formula & case & theory & remark & standard Gibbs free energy change at 25 °C [kJ mol⁻¹] \\
\hline
aqueous conversion of [Hf(C4H3O6)(OH)2(H2O)]⁻ (distorted octahedral, singlet, ligand bound by 1 alcohol O and 2 carboxyl O, protonated at alcohol O) to [Hf(C4H3O6)(OH)2(H2O)2]⁻ (pentagonal bipyramidal, singlet, ligand bound by 1 alcohol O and 2 carboxyl O, protonated at alcohol O) & balanced by liquid water; ligand, in any protonation state: L-tartrate & PBE0-D3(BJ)/SMD//B3LYP-D4 with no outer waters & not checked against measurements & 16.5 \\
the aqueous conversion of [Co(NH2OH)(H2O)5]²⁺ (octahedral, quartet, ligand bound by 1 O on N, protonated at amine N) to [Co(NH2OH)(H2O)5]²⁺ (octahedral, quartet, ligand bound by 1 amine N, protonated at O on N) & ligand, in any protonation state: hydroxylamine & r2SCAN-D4/SMD//B3LYP-D4 with no outer waters & not checked against measurements & 0.8 \\
aqueous conversion of [Mn(OH)(H2O)5]⁺ (octahedral, sextet) to [Mn(OH)(H2O)4]⁺ (trigonal bipyramidal, sextet) & balanced by liquid water & LC-ωPBE-D3(BJ)/SMD//B3LYP-D4 with no outer waters & not checked against measurements & 1.0 \\
aqueous conversion of [Hf(C2H5NO2)(OH)4(H2O)] (distorted octahedral, singlet, ligand bound by 1 carboxyl O, protonated at amine N) to [Hf(C2H4NO2)(OH)3(H2O)2] (pentagonal bipyramidal, singlet, ligand bound by 1 amine N and 1 carboxyl O) & balanced by liquid water; ligand, in any protonation state: glycinate & ωB97M-V/SMD//B3LYP-D4 with no outer waters & not checked against measurements & 1.4 \\